DFT results

Task: estimate the HSE06 result for K3(BF4)F2 (space group No. 36).
Answer: calculated lowest direct bandgap 7.80 eV and calculated E_gap with SO coupling 7.77 eV

Q: What does HSE06 give for Rb2Ba3US6 (space group No. 12)?
A: The calculated lowest direct bandgap is 2.86 eV.